Formula	Space group	Theory	Result
NiCu3	No. 65	r2SCAN meta-GGA	mean atomic volume 11.2 Å³/atom
MnAl2Te4	No. 82	r2SCAN+rVV10	Mn 3d orbital occupancy per atom 5.3; occupied Mn 3d band centre relative to the VBM -3.01 eV; Al 3p orbital occupancy per atom 1.8; Te 5s orbital occupancy per atom 1.7; occupied Te 5s band centre relative to the VBM -10.81 eV; Te 5p orbital occupancy per atom 4.5
PtZnSi	No. 62	r2SCAN meta-GGA	DOS at EF 0.29 per eV per atom
KVCl2F	No. 123	r2SCAN+U	net spin moment 0.00 μB/atom